Computed values

| Compound | Symmetry | System | Method | Remark | Result |
|---|---|---|---|---|---|
| WSTe | R3m | (0001) in-plane biaxial strain of +2%, no out-of-plane cell relaxation | rVV10 | - | elastic strain energy 10.75 meV atom⁻¹; average in-plane stress (tensile positive) 3.681 GPa |
| AlGa2PTe3 | Cm | - | PBEsol+D3(BJ) | doubtful: it includes the strain energy of another functional's geometry | formation enthalpy -0.25 eV/atom |
| PbSi5C6 | Pmm2 | - | PET-OMAD-S (machine-learned potential) | without LO-TO splitting | ω_max(Γ) 870 cm-1 |
| V3TiC2N2 | I4/mmm | - | PBEsol | without LO-TO splitting | ω_max(Γ) 662 cm-1 |